DFT results

tetragonal Ga3 Mn2 [No. 83]
functional: r2SCAN
shear modulus: 58 GPa
Young's modulus: 144 GPa

trigonal Al2 Fe1 Se4 [No. 164]
functional: r2SCAN+rVV10
shear modulus: 20 GPa
Young's modulus: 50 GPa

Li2Au6In [P42/mnm]
functional: r2SCAN
shear modulus: 30 GPa
Young's modulus: 81 GPa

monoclinic Co3 Ga4 Mn1 [No. 8]
functional: r2SCAN
shear modulus: 51 GPa
Young's modulus: 135 GPa